Computed values

r2SCAN+rVV10 gives CoNiSe2 (P-4m2, tetragonal) a minimum cobalt–selenium bond distance d_min of 2.33 angstrom and a minimum nickel–selenium bond distance d_min of 2.33 angstrom.
r2SCAN+rVV10 predicts that AgLaBaTe3 (Cmcm, orthorhombic) has a minimum silver–tellurium bond distance d_min of 2.81 angstrom, a minimum lanthanum–tellurium bond distance d_min of 3.20 angstrom and a minimum barium–tellurium bond distance d_min of 3.46 angstrom.
r²SCAN predicts that Zn5AuTi6 (Cmmm, orthorhombic) has a minimum titanium–zinc bond distance d_min of 2.78 angstrom and a minimum gold–zinc bond distance d_min of 2.81 angstrom.
r2SCAN+rVV10 predicts that Os2SrO8 (C2/m, monoclinic) has a minimum osmium–oxygen bond distance d_min of 1.73 angstrom and a minimum strontium–oxygen bond distance d_min of 2.47 angstrom.
r²SCAN predicts that Ga3AuTi12 (Pmmm, orthorhombic) has a minimum Ti–Ti interatomic distance of 2.51 angstrom, a minimum titanium–gold bond distance d_min of 2.83 angstrom and a minimum titanium–gallium bond distance d_min of 2.83 angstrom.
r2SCAN+rVV10 gives Hg2FrF7 (Cmmm, orthorhombic) a minimum mercury–fluorine bond distance d_min of 2.03 angstrom and a minimum francium–fluorine bond distance d_min of 3.20 angstrom.
r²SCAN gives TiPdGe (Pnma) a minimum palladium–germanium bond distance d_min of 2.46 angstrom and a minimum titanium–germanium bond distance d_min of 2.65 angstrom.
r²SCAN predicts that GdTlNa2O4 (Fmmm, orthorhombic) has a minimum gadolinium–oxygen bond distance d_min of 2.25 angstrom, a minimum thallium–oxygen bond distance d_min of 2.27 angstrom and a minimum sodium–oxygen bond distance d_min of 2.43 angstrom.
r²SCAN predicts that GaY5S5 (C2/m, monoclinic) has a minimum yttrium–sulfur bond distance d_min of 2.73 angstrom and a minimum yttrium–gallium bond distance d_min of 2.79 angstrom.
r²SCAN predicts that SnV2C MAX phase has a minimum vanadium–carbon bond distance d_min of 2.05 angstrom and a minimum vanadium–tin bond distance d_min of 2.87 angstrom.
r2SCAN+rVV10 gives Sn2GeTe3 (Immm, orthorhombic) a minimum germanium–tellurium bond distance d_min of 3.01 angstrom and a minimum tin–tellurium bond distance d_min of 3.11 angstrom.
r2SCAN+rVV10 gives Rb2LiFeAs2 (Ibam) a minimum iron–arsenic bond distance d_min of 2.46 angstrom, a minimum lithium–arsenic bond distance d_min of 2.70 angstrom and a minimum rubidium–arsenic bond distance d_min of 3.42 angstrom.